DFT results

harmonic transition-state theory on r2SCAN+rVV10//rev-vdW-DF2 predicts that the reaction Rh(CH2CHCHCH2)(Cp)* + O* → Rh(CH2CHCHCH2)* + cyclo[CH(O)CHCHCHCH]* on Rh(211) precovered with 7.9 O per nm² (lateral cell area: 1.78 nm²) (remark: the same calculation in rev-vdW-DF2 missed its lab check on clean surfaces' barriers; the layer rearranges into a higher form than its reference, and a lower one may exist; the surface itself rearranges; only an estimate, as no saddle converged; the slab's lower magnetic state isn't used; may be too fast, as any rise to the separated fragments isn't counted) has a lg(k_f/s⁻¹) at 200 °C, site-normalised, unit coverages of -30.4, a lg(k_f/s⁻¹) at 300 °C, site-normalised, unit coverages of -22.9 and a lg(k_f/s⁻¹) at 400 °C, site-normalised, unit coverages of -17.6.
harmonic transition-state theory on r2SCAN+rVV10//rev-vdW-DF2 predicts that the reaction Ir(C2H4)2(acac)* → Ir(C2H4)(acac)* + C2H4* on Ir(111) precovered with 5.0 C2H5 per nm² (1.61 nm² cell, acac: acetylacetonate) (remark: the same calculation in rev-vdW-DF2 missed its lab check on clean surfaces' barriers; DFT didn't follow the whole path; may be too fast, as any rise to the separated fragments isn't counted) has a log10 of the rate constant of the forward reaction in s⁻¹ at 200 °C of -4.4, a log10 of the rate constant of the forward reaction in s⁻¹ at 300 °C of -1.2 and a log10 of the rate constant of the forward reaction in s⁻¹ at 400 °C of 1.0.
harmonic transition-state theory on r2SCAN+rVV10//rev-vdW-DF2 gives the reaction MoH2Cp2* + H* → MoHCp2* + H2* on Mo(110) precovered with 11.4 H per nm² (lateral cell area: 1.75 nm²) (remark: the same calculation in rev-vdW-DF2 missed its lab check on clean surfaces' barriers; an adsorbate's ring lies on the surface, and has nearly left its metal; an adsorbed state may be short-lived; the barrier may be far too high, as the path may not begin at the reactant's lowest pose; may be too fast, as any rise to the separated fragments isn't counted) a lg(k_f/s⁻¹) at 200 °C, site-normalised, unit coverages of -24.3, a lg(k_f/s⁻¹) at 300 °C, site-normalised, unit coverages of -17.6 and a lg(k_f/s⁻¹) at 400 °C, site-normalised, unit coverages of -12.9.
harmonic transition-state theory on RPBE//rev-vdW-DF2 gives Ru(acac)2(CO)₂* → Ru(CH₃C(O)CHC(CH₂)O)(acac)(CO)₂* + H* on O-modified Ru(0001) (O coverage 7.5 nm⁻²) (1.59 nm² cell, acac: acetylacetonate) (remark: may be too fast, as any rise to the separated fragments isn't counted; the reactant is unbound in this method, so this means little) a log10 of the rate constant of the forward reaction in s⁻¹ at 200 °C of 11.5, a log10 of the rate constant of the forward reaction in s⁻¹ at 300 °C of 11.7 and a log10 of the rate constant of the forward reaction in s⁻¹ at 400 °C of 11.9.